Simulation summary

Pd7B4 in P21/c, (100) surface, slab: large / DFT (r2SCAN) / adsorption energy of CO by r2SCAN -1.24 eV
Cu2SnBr5 in I4/m, (100) surface, slab: large / DFT (r2SCAN) / adsorption energy of CO by r2SCAN -0.65 eV